DFT results

HSEsol run on Mg2ZnO3 [I4/mmm], +0.8% uniaxial strain along [001] finished: calculated band gap = 4.11 eV
hybrid DFT (HSE06) run on CdZnAgTi [P4mm] finished: formation energy = -0.07 eV/atom
PET-OMat-S (machine-learned potential) run on SnPd5 [C2/m], +3% (010) biaxial strain finished: volume = 16.3 Å³/atom
CAM-B3LYP run on SbNS [P21/c] finished: calculated band gap = 4.38 eV